Simulation summary

| Formula | Theory | Result |
|---|---|---|
| BP containing 10^19.05 Be atoms/cm³, grown at 1100 °C and anion richness 0.5 (0 = anion-poor, 1 = anion-rich) | VASP (PBEsol) | common logarithm of the number of holes per cubic centimeter 18.97; acceptor level above the valence band maximum 0.0710 eV; log₁₀(solubility/cm⁻³) 19.55; chemical-potential supersaturation -0.211 eV |
| CuInSe₂ grown at 350 °C (anion share 1, Cu share 1) with Na at a doping level of 10^15 cm⁻³ | Our DFT code (r2SCAN) | common logarithm of the number of holes per cubic centimeter 21.05; base-10 logarithm of the compensating charge per cubic centimeter 17.86; chemical-potential supersaturation -0.321 eV |
| GaAs containing 10^20.56 Zn atoms/cm³, grown at 1000 °C and anion richness 0.8 (0 = anion-poor, 1 = anion-rich) | VASP (PBEsol) | common logarithm of the number of holes per cubic centimeter 20.56; base-10 logarithm of the compensating charge per cubic centimeter 17.74; log₁₀(solubility/cm⁻³) 20.93; chemical-potential supersaturation -0.284 eV |
| WSe2, doped with 10^17.5 cm⁻³ As, grown at 1025 °C with anion share 0.12 | Our DFT code (r2SCAN) | common logarithm of the number of holes per cubic centimeter 17.32; acceptor level above the valence band maximum 0.0903 eV; log₁₀(solubility/cm⁻³) 20.10; chemical-potential supersaturation -0.914 eV |
| WS₂ containing 10^20.7 Nb atoms/cm³, grown at 900 °C and anion richness 1 (0 = anion-poor, 1 = anion-rich) | HSE06 defect energies with mass action | common logarithm of the number of holes per cubic centimeter 20.70; chemical-potential supersaturation 0.245 eV |
| AlAs containing 10^19 Cd atoms/cm³, grown at 900 °C and anion richness 0.85 (0 = anion-poor, 1 = anion-rich) | Our DFT code (r2SCAN) | common logarithm of the number of holes per cubic centimeter 18.33; log₁₀(solubility/cm⁻³) 19.67; chemical-potential supersaturation -0.291 eV |
| 4H-SiC sample with 10^18.7 aluminum impurity atoms per cubic centimeter, grown at an anion share of 0.8 and a temperature of 1500 °C | Our DFT code (r2SCAN) | common logarithm of the number of holes per cubic centimeter 17.99; chemical-potential supersaturation -0.791 eV |
| crystal of GaAs with magnesium doping of 10^17.6 per cm³, thermally annealed at 550 °C following 720 °C growth at anion share 1 under hydrogen at 10^−1 bar | VASP (PBEsol with hybrid band edges) | common logarithm of the number of holes per cubic centimeter 17.49; acceptor level above the valence band maximum 0.0203 eV; base-10 logarithm of the compensating charge per cubic centimeter 16.71; chemical-potential supersaturation -0.419 eV |